Computed values

r²SCAN with independent particles and HSE06's gap gives KCu₃WS₄ in P2₁ (gap: HSE06, wavelength: 589, thickness: 500) a spread of the onset of absorption between polarisations of 0.94 eV, an absorption coefficient at 589 nm of 1.69 per μm, a limiting solar efficiency of a film 500 nm thick of 10.4 % and an electronic permittivity by independent particles of 6.03.
r²SCAN with independent particles and HSEsol's gap gives Ga₁₅PbSnSb₁₅ in Cm (gap: own, wavelength: 589, thickness: 500) a spread of the onset of absorption between polarisations of 0.04 eV, an absorption coefficient at 589 nm of 34.71 per μm, a limiting solar efficiency of a film 500 nm thick of 5.1 % and an electronic permittivity by independent particles of 15.75.